Simulation summary

TPSS run on Cr3Mo3Ge2 (R32) (remark: doubtful: it includes the strain energy of another functional's geometry) finished: mixing enthalpy with respect to Pm-3n Cr3Ge and Pm-3n Mo3Ge = 41.96 meV per atom